DFT results

1. VRuSi [P63/mmc]: DFT-HSE06 E_form -0.63 eV/atom